Calculated properties

Q: What does ωB97X-D3(BJ) give for the transition state of the gas-phase silylation Rh(acac)(cod) + SiHCl3 → Rh(SiCl3)(cod) + Hacac (singlet path, step 1 of 2; Hacac: acetylacetone (enol), acac: acetylacetonate, cod: 1,5-cyclooctadiene)?
A: The H-O bond distance (bond that forms during the reaction) is 2.40 Å and the H-O MBO (bond formed on reaction) is 0.00.

Q: What does G0W0@ωB97X-D3(BJ)//ωB97X-D3(BJ) give for gaseous NiCp(OH) (name: (cyclopentadienyl)(hydroxo)nickel) (remark: not checked against measurements)?
A: The ionization energy of occupied level 7, counted from the highest, degenerate levels grouped is 10.6 eV, the ionization energy of occupied level 8, counted from the highest, degenerate levels grouped is 10.9 eV, the ionization energy of occupied level 9, counted from the highest, degenerate levels grouped is 11.2 eV, the ionization energy of occupied level 10, counted from the highest, degenerate levels grouped is 11.2 eV, the ionization energy of occupied level 11, counted from the highest, degenerate levels grouped is 13.3 eV and the ionization energy of occupied level 12, counted from the highest, degenerate levels grouped is 13.3 eV.

Task: estimate the rev-vdW-DF2//r2SCAN+rVV10 result for dimethylamine adsorbed on clean GaP(110) (molecular adsorption, coverage 0.80 nm⁻²) (remark: the same calculation in r2SCAN+rVV10 missed its lab check).
Answer: adsorption energy E<sub>ads</sub> (negative = exothermic) -1.43 eV

Q: What does PBEsol on r2SCAN+rVV10 geometries give for a polar Pca2_1 Hf<sub>0.5</sub>Zr<sub>0.5</sub>O<sub>2</sub>(001) slab between two RuAl(110) electrodes held at the same potential (8 cation planes thick, ordered alloy, CsCl-type RuAl strained to fit the film, abrupt single-domain model, polarization counted from cubic fluorite, with 1 O removed for each outermost cation at its top interface, polarized away from the top interface) (remark: not checked against measurements)?
A: The through-thickness electric field in the film (positive along P, negative against it) is 1.6 MV/cm.

Q: What does DD-PBE0 on HSE06 geometries give for Mg on Zr's site next to a vacancy of O in monoclinic ZrO2 (space group P21/c) (charge -1, spin 1/2, on the O site with 3 Zr at a mean 2.09 Å, about C1 symmetry, nucleus: O with 2 Zr at 2.00 to 2.03 Å and 1 Mg at 2.13 Å, 3.62 Å from the atom with the most spin)?
A: The ¹⁷O Fermi contact term is -10.8 MHz, the anisotropic part b of the ¹⁷O hyperfine interaction (A∥ = a<sub>iso</sub> + 2b) is -1.82 MHz, the oxygen-17 quadrupole coupling constant (QCC) is 0.95 MHz and the net spin within the atom's Voronoi cell is 0.028 electrons.

Q: What does r2SCAN+rVV10 give for a single Zr adatom on bare RuAl(110) (remark: this method missed its lab check on metal adatoms; the program warned about an electronic state; the slab's magnetism may be an artefact)?
A: The adsorption energy relative to the free atom (negative = bound) is -6.696 eV.

Q: What does PW6B95-D3(BJ)//ωB97X-D3(BJ) give for the pre-reaction complex of the gas-phase ligand exchange ReCl<sub>5</sub> + Al(CH<sub>3</sub>)<sub>3</sub> → Re(CH<sub>3</sub>)Cl<sub>4</sub> + Al(CH<sub>3</sub>)<sub>2</sub>Cl (2S+1 = 3) (remark: not checked against measurements; strong spin-orbit coupling is left out)?
A: The enthalpy relative to the separated reactants at 298 K is -37.9 kJ mol⁻¹.

Q: What does rev-vdW-DF2 give for the reaction AlH(CH3)2* → AlH(CH3)* + CH3* on Al/Sc-terminated Al3Sc(111) precovered with 10.3 Sc per nm² (1.16 nm² cell) (remark: this method missed its lab check on clean surfaces' barriers; the program warned about an electronic state; further bonds break past the saddle)?
A: The E<sub>TS</sub> relative to the gas-phase reactant is -2.49 eV.

Task: estimate the transition-state theory on ωB97M-V//r2SCAN+rVV10 result for the reaction O-Cu(dmap)* + H2 → O-CuH* + Hdmap (co-reactant's ligand exchange; following O-H* + Cu(dmap)2 → O-Cu(dmap)* + Hdmap; the grafted Cu is bonded to one O and one OH of the surface; dmap = 1-dimethylamino-2-propoxo) on α-cristobalite SiO<sub>2</sub>(101) with 4.9 single Si-OH groups per nm² (1.63 nm² simulation cell) (remark: r2SCAN+rVV10 missed its lab check on barriers; the products lie above the transition state; the reference surface relaxed to a lower form).
Answer: log₁₀ of the rate of crossing the barrier from the gas, per free site, in s⁻¹, at p = 1 Torr and T = 100 °C -12.8, log₁₀ of the rate of crossing the barrier from the gas, per free site, in s⁻¹, at p = 1 Torr and T = 200 °C -9.2, log₁₀ of the rate of crossing the barrier from the gas, per free site, in s⁻¹, at p = 1 Torr and T = 300 °C -6.9 and log₁₀ of the rate of crossing the barrier from the gas, per free site, in s⁻¹, at p = 1 Torr and T = 400 °C -5.2

Task: estimate the r²SCAN result for the 14 non-hydroxyl O atoms (those within 4 Å of the defect) at interstitial H (charge -1; as a hydroxyl; nearest metals Ga at 2.4 Å, Ga at 2.5 Å, Ga at 2.8 Å, Ga at 3.0 Å and Ga at 3.0 Å) in Ga<sub>2</sub>O<sub>3</sub> (amorphous) (remark: not checked against measurements; a learned potential made the glass; metals trap two of the electrons; includes a lasting rearrangement of the glass; without the cell's charged background, about 0.2 eV higher per unit of positive charge).
Answer: initial-state contribution to the mean oxygen 1s binding-energy shift from the same atoms in the absence of the defect -0.13 eV

Q: What does PBEsol give for a single Sb adatom on bare Si(100), with buckled dimers (p(2×2)) (remark: the same calculation in r2SCAN+rVV10 missed its lab check on barriers; the search for paths was incomplete; the adatom is metastable, as it's lower once it enters or rearranges the surface)?
A: The lowest-barrier direction's hop activation energy is 0.492 eV.

Q: What does rev-vdW-DF2 give for the band of the in-plane vibration of H bonded to three Ru (the lower in wavenumber of 2 such; 26 modes per cell) on Ru(0001), with a full layer of H in fcc hollows (slab model with a cell area of 1.0 nm²) (remark: not checked against measurements)?
A: The IR intensity per cell with the field normal to the surface is 0.1 km/mol.

Task: estimate the transition-state theory with Eckart tunneling on PBE0-D3(BJ)//ωB97X-D3(BJ) result for the gas-phase abstraction Cu(Me-amd) + NH2 → Cu(CH3NC(CH2)NCH3) + NH3 (Me-amd: N,N'-dimethylacetamidinate) (remark: not checked against measurements; overstated, as the saddle lies below the reactants; the pair may be trapped as a complex).
Answer: log10 of the bimolecular rate constant in cm³/(molecule·s) at 100 °C (high-pressure limit) -12.1, log10 of the bimolecular rate constant in cm³/(molecule·s) at 200 °C (high-pressure limit) -12.7, log10 of the bimolecular rate constant in cm³/(molecule·s) at 300 °C (high-pressure limit) -13.0 and log10 of the bimolecular rate constant in cm³/(molecule·s) at 400 °C (high-pressure limit) -13.2

Q: What does r2SCAN+rVV10 give for Ti(NMe2)4 adsorbed on bare rutile SnO2(110) (coverage 0.78 per nm², intact) (remark: at best metastable, as a reacted form is lower in r2SCAN+rVV10)?
A: The shortest bond length between an N atom of the adsorbate and an Sn atom of the surface is 2.29 Å, the maximum adsorption-induced Ti–N bond length change is 0.186 Å, the maximum adsorption-induced C–N bond length change is 0.043 Å and the maximum adsorption-induced C–H bond length change is -0.015 Å.

Q: What does r2SCAN+rVV10 give for CO2 adsorbed on fluorinated bixbyite In2O3(111), with 3.4 bridging F per nm² (coverage 0.56 per nm², intact) (remark: a bond of the surface opens)?
A: The shortest bond length between an O atom of the adsorbate and an In atom of the surface is 2.17 Å, the shortest bond length between an C atom of the adsorbate and an O atom of the surface is 1.38 Å and the maximum adsorption-induced C–O bond length change is 0.097 Å.

Q: What does r2SCAN ΔSCF on r2SCAN+rVV10 geometries give for a C atom (bonded to 2 H and O, and to 2 Mo of the surface) of intact adsorbed HCHO on adsorbate-free Mo (110) facet (adsorption density 0.89 nm⁻²)?
A: The C 1s core-level binding energy (CLBE, Fermi-level reference, aligned to one measured peak) is 285.25 eV.